Calculated properties

| Compound | Case | Method | Remark | Transition-state energy relative to that on the clean surface, both referenced to the gas phase [eV] |
|---|---|---|---|---|
| the reaction Ru(tmm)(CO)3* → Ru(CO)3* + tmm* on Ru(10-15) precovered with 11.8 H per nm² | 1.69 nm² cell, tmm: trimethylenemethane | rev-vdW-DF2 | this method missed its lab check on clean surfaces' barriers; the clean surface's value is doubtful | 1.85 |
| CH$_{3}$CH(CH$_{3}$)OH* → CH$_{3}$C(CH$_{3}$)OH* + H* on EtCp-precovered Ir(111) (1.9 EtCp/nm²) | 1.61 nm² surface supercell | rev-vdW-DF2 | this method missed its lab check on clean surfaces' barriers; it binds differently on the clean surface; the clean surface's cell may differ in width | 0.16 |
| SiH(CH$_{3}$)$_{3}$(ads) → Si(CH$_{3}$)$_{3}$(ads) + H(ads) on Mo(110) at a N(CH$_{3}$)$_{2}$ precoverage of 4.5 nm⁻² | 1.12 nm² surface supercell | RPBE//rev-vdW-DF2 | the layer rearranges into a higher form than its reference, and a lower one may exist; the clean surface's value is doubtful | 2.21 |
| CH$_{3}$CH(CH$_{3}$)OH(ads) → CH$_{3}$CH(CH$_{3}$)O(ads) + H(ads) on Rh(111) at a CH$_{2}$CHCH$_{2}$ precoverage of 3.0 nm⁻² | 1.01 nm² surface supercell | RPBE//rev-vdW-DF2 | it binds differently on the clean surface | 0.55 |